DFT results

BiTaS4 (No. 65) / AM05 (remark: doubtful) / density of states N(E) averaged over approximately EF ± 0.2 eV: 0.164 states/eV per atom
Ta3Ge4Si2 (No. 21) / DFT (r2SCAN) / density of states N(E) averaged over approximately EF ± 0.2 eV: 0.348 states/eV per atom
Ba2TiPbO6 (No. 38), under uniaxial strain of -4.5% in the [100] direction / hybrid DFT (HSE06) / calculated direct band gap: 2.999 eV
ordered GaSe0.5S0.5 (No. 160) / r2SCAN+D3(BJ) / heat of formation: -0.74 eV atom⁻¹
NbCoSi (No. 189) / DFT-PBEsol / density of states N(E) averaged over approximately EF ± 0.2 eV: 0.851 states/eV per atom
2H-silicon carbide (No. 186) / DFT-PBEsol / B0: 223 GPa [experimental value: SiC (phase not stated): bulk modulus 227 GPa]
3R graphite (carbon), under biaxial strain of -1% in the (0001) plane / GFN1-xTB (tight binding) / softest optical mode frequency at q = 0 (negative if unstable): 751.0 cm-1
ZrReS2Te2 (No. 187) / PET-OMat-S (machine-learned potential) (remark: doubtful: it includes the strain energy of another functional's geometry) / heat of formation: -0.62 eV atom⁻¹
hafnium disulphide, freestanding sheet / DFT-PBE / average in-plane Young's modulus Y2D: 77.55 N/m
Mg2GeSiN4 (No. 82), 5 GPa / DFT-PBE / cell volume per atom: 11.2 Å³/atom
cubic perovskite thallium manganese fluoride / PBEsol+U / conduction-band effective mass: 0.46 m0
TaNbP2 (Pmm2), Pmm2 order with 12% unlike pairs / DFT-PBE / heat of formation: -1.01 eV atom⁻¹
ordered Hf0.6Ti0.4N (No. 166), (0001) biaxial strain, ε∥ = -2.25%, ε⊥ = 0 / DFT-PBE / density of states N(E) averaged over approximately EF ± 0.2 eV: 0.314 states/eV per atom
SrMnSi2O7 (No. 63) / DFT (r2SCAN) / net magnetic moment μ: 0.27 μB/atom
K3NaLi4S4 (No. 215) / WC / calculated electronic band gap: 2.62 eV
PdAg2Sn (No. 225) / LDA+SOC / calculated electronic band gap: 0.00 eV